First-principles data

Compound & System & Theory & new Al-F bond length in the product [Å] & new N-H bond length in the product [Å] \\
\hline
AlN(10-10), with one F on each top Al and one H on each top N & etch step *AlF + *N + HF(g) + HF(g) → *AlF-F + *N-H + HF(g) (HF splitting its H-F bond over AlF and N, with a second HF as the proton's relay), 0.93 nm² cell & r2SCAN+rVV10 & 1.66 & 1.01 \\